{"formula": "monoclinic TaMo2N3", "sg": "#12", "case": "at p = 7.5 GPa", "xc": "DFT-PBEsol", "DOS within ~0.4 eV of EF [states/eV per atom]": 0.581}
{"formula": "tetragonal HfSn3Se8", "sg": "#121", "case": "(001) biaxial strain, ε = +1.5%", "xc": "PET-OMAD-S (machine-learned potential)", "atomic volume [Å^3/atom]": 25.1}